Calculated properties

At the optB88-vdW level, SnS2 (space group P-3m1, #164) (1T polytype, uniaxial tension along [2-1-10], all other stress components relaxed) shows a true stress at 15% tensile strain of 8.75 GPa.
According to RPBE, TiSi2 (space group Cmcm) (C49 structure, axes a < c < b, in tension along [001], other stresses relaxed) has a true stress at 1% tensile strain of 2.45 GPa, a true stress at 2.5% tensile strain of 6.00 GPa, a true stress at 5% tensile strain of 11.4 GPa, a true stress at 7.5% tensile strain of 15.6 GPa, a true stress at 10% tensile strain of 18.4 GPa and a true stress at 12.5% tensile strain of 20.6 GPa.
According to RPBE, SiC (space group F-43m) (in tension along [211], other stresses relaxed) has a true stress at 15% tensile strain of 45.1 GPa, a true stress at 16.6% tensile strain of 45.8 GPa, a true stress at 17.5% tensile strain of 45.3 GPa, a true stress at 18.8% tensile strain of 44.4 GPa and a true stress at 20% tensile strain of 41.7 GPa.
At the DFT-r2SCAN level, an ordered alloy with Cd on 1 of 16 Cu sites in Cu (space group Fm-3m) (neutral Cu15Cd cell of symmetry Im-3m, in tension along [110], other stresses relaxed) shows a true stress at 1% tensile strain of 1.28 GPa, a true stress at 2.5% tensile strain of 2.71 GPa, a true stress at 5% tensile strain of 4.13 GPa, a true stress at 6.2% tensile strain of 4.33 GPa, a true stress at 7.5% tensile strain of 4.24 GPa and a true stress at 10% tensile strain of 3.42 GPa.
At the RPBE level, RuSi (space group Pm-3m, #221) (under [210] uniaxial tensile stress) shows a true stress at 1% tensile strain of 2.52 GPa, a true stress at 2.5% tensile strain of 6.28 GPa and a true stress at 5% tensile strain of 12.2 GPa.
According to optB88-vdW, P (space group Cmce, #64) (orthorhombic black phosphorus, a < c < b setting, relaxed uniaxial [001] tension) has a true stress at 1% tensile strain of 0.48 GPa, a true stress at 2.5% tensile strain of 1.13 GPa, a true stress at 5% tensile strain of 2.19 GPa, a true stress at 7.5% tensile strain of 3.17 GPa, a true stress at 10% tensile strain of 4.06 GPa and a true stress at 12.5% tensile strain of 4.81 GPa.
At the DFT-PBEsol level, NbN (space group Fm-3m) (in uniaxial strain normal to (100), lateral lattice held) (remark: in r2SCAN the structure is unstable, or nearly so, even before it's strained) shows a true stress at 18% tensile strain of 35.4 GPa.
At the DFT-PBEsol level, CaO (space group Fm-3m, #225) (under [110] uniaxial tensile stress) shows a true stress at 1% tensile strain of 1.90 GPa, a true stress at 2.5% tensile strain of 4.59 GPa, a true stress at 5% tensile strain of 8.65 GPa, a true stress at 7.5% tensile strain of 12.2 GPa, a true stress at 10% tensile strain of 15.3 GPa and a true stress at 12.5% tensile strain of 17.8 GPa.
According to RPBE, CdS (space group F-43m, #216) (under [111] uniaxial tensile stress) has a true stress at 1% tensile strain of 0.64 GPa, a true stress at 2.5% tensile strain of 1.62 GPa, a true stress at 5% tensile strain of 3.23 GPa, a true stress at 7.5% tensile strain of 4.74 GPa, a true stress at 10% tensile strain of 6.00 GPa and a true stress at 12.5% tensile strain of 6.66 GPa.
According to DFT-PBEsol, CoAl (space group Pm-3m) (under a constant hydrostatic pressure of 4 GPa, in tension along [100], other stresses relaxed, stress and strain counted from the hydrostatic state) has a true stress at 15% tensile strain of 16.3 GPa, a true stress at 17.5% tensile strain of 17.4 GPa, a true stress at 20% tensile strain of 18.8 GPa, a true stress at 22.5% tensile strain of 20.5 GPa and a true stress at 25% tensile strain of 22.4 GPa.
According to DFT-PBEsol, an ordered alloy with Ge on 1 of 8 In sites in InP (space group F-43m) (neutral In7GeP8 cell of symmetry F-43m, in tension along [111], other stresses relaxed) has a true stress at 15% tensile strain of 11.1 GPa, a true stress at 17.5% tensile strain of 11.7 GPa, a true stress at 18.5% tensile strain of 11.8 GPa, a true stress at 20% tensile strain of 11.6 GPa and a true stress at 22.5% tensile strain of 10.4 GPa.
According to DFT-PBEsol, an ordered alloy with P on 1 of 16 Ru sites in Ru (space group P63/mmc) (neutral Ru15P cell of symmetry Pm, in tension along [0001], other stresses relaxed) (remark: the cell distorts with no load, and only one orientation of that was followed) has a true stress at 11% tensile strain of 33.6 GPa, a true stress at 12.5% tensile strain of 32.6 GPa and a true stress at 15% tensile strain of 31.6 GPa.